First-principles data

Rh3 Sc2 Si5 (Ibam)
functional: r²SCAN
reflectance at a wavelength of 450 nm: 45 %
reflectance at a wavelength of 550 nm: 43 %
reflectance at a wavelength of 633 nm: 45 %
reflectance at a wavelength of 650 nm: 46 %

Cm3Os2O10 (P-1)
functional: r²SCAN
DOS(EF): 0.065 per eV per atom